formula  theory  remark  peak energy of the proposed reaction pathway with respect to the separately adsorbed reactants [eV]
the reaction RhCl* + H* → Rh* + HCl* on Rh(100)  optB88-vdW//rev-vdW-DF2  the same calculation in rev-vdW-DF2 missed its lab check; freeing the products takes more than this barrier; no saddle, and the path may rise further; a reactant or product has no intact minimum  1.48